Computed values

- ZrSi2 (space group Cmcm), Cr migration by the interstitial mechanism, axes c < a < b: optB86b-vdW on r2SCAN geometries (remark: not checked against measurements) migration barrier (within the (010) plane) 3.65 eV, upper bound on the migration barrier (in all three dimensions) 5.59 eV, solution energy at the highest saddle (against bulk Cr) 4.10 eV
- diamond cubic Si (space group Fd-3m), Pt on Si's site next to interstitial O, net spin 1 μB at charge +1 and 0 μB at charge 0: r2SCAN meta-GGA (remark: one charge would lose its carrier to a band; such values missed their lab check) emission width at 0 K (electron capture at charge +1) 0.10 eV
- one B guest atom on free-standing monolayer 1H-WS2 with a top-and-bottom pair of V_S (closest possible): r2SCAN+rVV10 (remark: r2SCAN+rVV10 missed the one such barrier measured; bonds of the sheet break open) energy relative to the free atom (at the transition state for passing through) -4.68 eV, energy relative to an adatom on the pristine sheet (at the transition state for passing through) -2.62 eV
- reaction AlH2(acac)* → AlH2* + acac* on Al/Cu-terminated η2-CuAl(001) (axes b < c < a), acac: acetylacetonate: optB88-vdW//rev-vdW-DF2 (remark: this method puts whole depositions too far uphill) reaction energy (each species adsorbed separately) 0.99 eV
- reactant complex of the gas-phase protolysis Mo((CH3)3CN)2(N(CH3)2)2 + CH3CH(CH3)OH → Mo(CH3CH(CH3)O)((CH3)3CN)2(N(CH3)2) + HN(CH3)2, singlet: ωB97X-D3(BJ) Mo-N distance (bond that the reaction breaks) 1.98 Å, Mo-N Mayer bond order (bond that the reaction breaks) 0.71, H-O distance (bond that the reaction breaks) 0.98 Å, H-O Mayer bond order (bond that the reaction breaks) 0.92, Mo-O distance (bond that the reaction forms) 3.77 Å, Mo-O Mayer bond order (bond that the reaction forms) 0.05
- OH-covered a-SiO2 with 4.1 OH sites per nm², reaction (O)2GaMe* + H2O → (O)2Ga(OH)* + CH4 (co-reactant's ligand exchange; following O-H* + GaMe3 → O-GaMe2* + CH4 and then O-H* + O-GaMe2* → (O)2GaMe* + CH4; the grafted Ga is bonded to two O of the surface), 1.45 nm² cell: RPBE//r2SCAN+rVV10 (remark: r2SCAN+rVV10 missed its lab check on barriers; one patch of a glass that a learned potential made) activation barrier (from the adsorbed state) 1.70 eV, transition-state energy (relative to the separated reactants) 0.98 eV, reverse barrier (from the adsorbed products) 1.31 eV
- monoclinic ZrO2 (space group P21/c), Ge on Zr's site next to Hf on Zr's site, charge 0, atom: Hf with 7 O at 2.04 to 2.24 Å, part of the defect: r2SCAN ΔSCF (remark: such values missed their lab check, which had only other elements; the frozen core may make Hf's shifts 10 to 20% too large) core-level Hf 4f binding-energy shift (relative to Hf on Zr's site at charge 0) -0.04 eV, initial-state part of the Hf 4f shift (relative to Hf on Zr's site at charge 0) -0.04 eV, final-state (screening) part of the Hf 4f shift (relative to Hf on Zr's site at charge 0) 0.00 eV
- amorphous In-Ga-Zn-O (In:Ga:Zn = 2:3:1), O atom (neighbours Ga at 1.87 Å (which has 4 O), In at 2.09 Å (4 O), In at 2.14 Å (5 O); 2.57 Å from the defect) at an O vacancy with one H 3.3 Å away (charge 0; as H on metal; the missing O was bonded to 2 In, 1 Ga and 1 Zn; the metals nearest to the vacant site are In at 1.9 Å, In at 2.0 Å, In at 2.6 Å, In at 2.8 Å and Ga at 3.4 Å): LAK on r2SCAN geometries (remark: not checked against measurements; a learned potential made the glass; this form is never the stable one in HSE06) isotropic ¹⁷O hyperfine coupling -64.1 MHz, principal ¹⁷O hyperfine value (smallest in size) -50.5 MHz, principal ¹⁷O hyperfine value (middle in size) -50.9 MHz, principal ¹⁷O hyperfine value (largest in size) -90.9 MHz
- transition state in the aqueous oxidation of the Si-H bond of Si(SiH3)3-H (a cluster model of silicon) by HOCl, 3 further explicit waters, etchant at 1 mol/L, one-step oxidation; at this point: Si-O forms, H-O forms, Si-H breaks, O-Cl breaks and H transfer: ωB97M-V/SMD//B3LYP-D4 Si-H Wiberg bond order (bond to the leaving group) 0.63, intrinsic atomic orbital charge on the central Si 0.34 e, intrinsic atomic orbital charge on the leaving H -0.08 e, Si-O Wiberg bond order (forming bond) 0.43
- In_P point defect near the Al2O3/In-terminated InP(001) heterointerface, 7.8 Å into the InP from interface 2, the lower cation-terminated (001) face of InP against Al2O3, at a site bonded to 4 In: HSE06 hybrid DFT (remark: one site in one model; this method missed its lab check) effective correlation energy U (charge +1) 0.23 eV, effective correlation energy U (charge 0) 0.35 eV, effective correlation energy U (charge -1) 0.42 eV
- Y-doped, O-deficient tetragonal HfO2 (P42/nmc) with Y on 6.25% of cation sites and compensating vacancies on 1.56% of O sites, clamped to the polar phase's (111) plane at +1% biaxial strain, in its own lowest orientation, one quasi-random Hf30Y2O63 cell: DFT-LDA (remark: not checked against measurements; the tetragonal cell is distorted, and is tetragonal only on average) calculated band gap (counting any defect levels) 4.33 eV
- Si_2O≡Si• dangling bond with added NH2, near the Al2O3/Si(001) interface, 0.6 Å into the Si from interface 2, the lower (001) face of Si against Al2O3: HISS (remark: one site in one model; the site was built around H, so may be tight; a lower structure may be missing; the passivant also bonds to other atoms; not checked against measurements) passivation reaction energy (negative if exothermic) exchanging atoms with N2 molecules and H2 molecules (Fermi level at mid-gap of Si) -3.06 eV, passivation reaction energy (negative if exothermic) from NH3, releasing 1/2 H2 (Fermi level at mid-gap of Si) -1.83 eV